Computed values

We ran HSE06 on tetragonal B<sub>4</sub>Ca<sub>5</sub>O<sub>14</sub>Te (P4/mnc) and found that its computed band gap is 4.77 eV.
When the (110) orthorhombic Ni<sub>4</sub>ScSi surface (Cmmm) (no spin) is calculated with r2SCAN, the surface energy is 2.09 J/m².